Simulation summary

compound  case  theory  remark  result
vapor-phase ligand metathesis of NbBr₅ with BCl₃ giving NbBr₄Cl and BBrCl₂  -  PBE0-D3(BJ)//ωB97X-D3(BJ)  not checked against measurements  enthalpy of the singlet transition state for step 2 of 2 relative to the separated reactants at 298 K 11.2 kJ/mol
gas-phase ligand exchange NbCp(CO)4 + AlH3 → NbH(CO)4 + AlH2Cp  -  PBE0-D3(BJ)//ωB97X-D3(BJ)  not checked against measurements  enthalpy of the singlet transition state for step 1 of 2 relative to the separated reactants at 298 K 49.9 kJ/mol
the gas-phase protolysis Pt(MeCp)(CH3)2Cl + HCl → Pt(MeCp)(CH3)Cl2 + CH4  -  PBE0-D3(BJ)//ωB97X-D3(BJ)  the same calculation in ωB97M-V missed its lab check on activation energies  enthalpy of the singlet transition state for step 2 of 2 relative to the separated reactants at 298 K 122.2 kJ/mol
gas-phase ligand exchange Ru(CH3)Cp(CO)2 + AlCl3 → Ru(CH3)Cl(CO)2 + AlCpCl2  -  r2SCAN-D4//ωB97X-D3(BJ)  not checked against measurements; a lower saddle may exist  enthalpy of the singlet transition state for step 1 of 2 relative to the separated reactants at 298 K 41.2 kJ/mol
vapor-phase ligand metathesis of Pt(CH₂CHCH₂)₂ with Si₂H₆ giving PtH(CH₂CHCH₂) and CH₂CHCH₂SiH₂SiH₃  -  ωB97M-V//ωB97X-D3(BJ)  not checked against measurements; a lower saddle may exist  enthalpy of the singlet transition state for step 2 of 2 relative to the separated reactants at 298 K 53.2 kJ/mol
vapor-phase oxidative addition (OA) step Mo(CH₂CHCHCH₂)₂ + CH₄ → MoH(CH₂CHCHCH₂)₂(CH₃)  -  PBE0-D3(BJ)//ωB97X-D3(BJ)  the same calculation in ωB97M-V missed its lab check on activation energies; one step's saddle wasn't found in DFT  enthalpy of the singlet transition state for step 2 of 2 relative to the separated reactants at 298 K 12.5 kJ/mol
the gas-phase ligand exchange Ir(acac)(CO)2 + AlH(CH3)2 → IrH(CO)2 + Al(acac)(CH3)2  acac: acetylacetonate  PW6B95-D3(BJ)//ωB97X-D3(BJ)  not checked against measurements; a lower saddle may exist  enthalpy of the singlet transition state for step 2 of 2 relative to the separated reactants at 298 K -132.8 kJ/mol
the gas-phase ligand exchange Si(OCH3)4 + SiH3N(CH3)2 → Si(N(CH3)2)(OCH3)3 + SiH3OCH3  -  PBE0-D3(BJ)//ωB97X-D3(BJ)  not checked against measurements  enthalpy of the singlet transition state for step 1 of 2 relative to the separated reactants at 298 K 37.7 kJ/mol
gas-phase ligand exchange Ru(EtCp)(dmpd) + AlCl3 → Ru(EtCp)Cl + Al(dmpd)Cl2  dmpd: 2,4-dimethylpentadienyl  ωB97M-V//ωB97X-D3(BJ)  not checked against measurements  enthalpy of the singlet transition state for step 1 of 2 relative to the separated reactants at 298 K -36.7 kJ/mol
gas-phase allyl/chloride exchange between (C5H5)Ni(C3H5) and BCl₃, forming (C5H5)NiCl and BCl₂CH₂CHCH₂  -  PBE0-D3(BJ)//ωB97X-D3(BJ)  not checked against measurements; spin-contaminated  enthalpy of the singlet transition state for step 1 of 2 relative to the separated reactants at 298 K 27.1 kJ/mol
the gas-phase ligand exchange IrCl(CO)3 + Si2H6 → IrH(CO)3 + SiH3SiH2Cl  -  PW6B95-D3(BJ)//ωB97X-D3(BJ)  not checked against measurements  enthalpy of the singlet transition state for step 1 of 2 relative to the separated reactants at 298 K 29.3 kJ/mol
gas-phase reaction MoH2Cp2 + Si(NH2)(OSiH3)3 → MoH2(NH2)Cp + Si(OSiH3)3(cyclo[CHCHCHCHCH])  second reactant: a molecular model of an amino group on oxide; surface modeled: silicon oxynitride  PBE0-D3(BJ)//ωB97X-D3(BJ)  not checked against measurements; the saddle lies below the separated products; another of the model's groups binds in the highest saddle, which may lie too low; part of the path wasn't followed, so the barrier may be higher  ΔH‡(298 K) from separated reactants on the singlet surface 219.9 kJ/mol